Simulation summary

amorphous SiO2 film surface with an areal OH density of 4.1/nm², reaction PhSH → SPh* + H* (by S-H scission, opening one of the surface's Si-O bonds; PhSH = benzenethiol), surface cell area 1.45 nm² by r2SCAN+rVV10 (remark: one patch of a glass that a learned potential made; the slab has a lower form) → transition-state Bader charge of the reacting O atom -1.56 e, transition-state Bader charge of the reacting Si atom 3.24 e, transition-state Bader charge of the reacting S atom -0.42 e, transition-state Bader charge of the reacting H atom 0.43 e
amorphous HfO2 film surface with an areal OH density of 6.7/nm², reaction O-H* + Hf(MeCp)2Me2 → O-Hf(MeCp)2Me* + CH4 (Hf(MeCp)2Me2 = dimethylbis(methylcyclopentadienyl)hafnium) at a full inhibitor layer of (dimethylamino)trimethylsilane (bound by SiMe3(NMe2) + H* → SiC3H9* + C2H7N; 2.5 per nm²), surface cell area 1.19 nm² by r2SCAN+rVV10 (remark: a surface atom is drawn up, over an unknown barrier; an unconfirmed saddle; one patch of a glass that a learned potential made) → transition-state Bader charge of the reacting O atom -1.27 e, transition-state Bader charge of the reacting H atom 0.44 e, transition-state Bader charge of the reacting Hf atom 2.21 e, transition-state Bader charge of the reacting C atom -0.48 e
amorphous Al2O3 film surface with an areal OH density of 7.2/nm², reaction [C5H7O2]* + AlMe2(OiPr) → Me* + [C5H7O2]AlMe(OiPr)* (AlMe2(OiPr) = isopropoxodimethylaluminium) at a full inhibitor layer of acetylacetone (enol) (bound by Hacac + OH* → C5H7O2* + H2O; 3.6 per nm²), less one molecule per cell,, surface cell area 1.11 nm² by r2SCAN+rVV10 (remark: one patch of a glass that a learned potential made; the slab has a lower form) → transition-state Bader charge of the reacting O atom -1.37 e, transition-state Bader charge of the reacting C atom -0.73 e